AlZrSc2 (space group P4/mmm) / r2SCAN / shear modulus G: 47 GPa / E-modulus: 117 GPa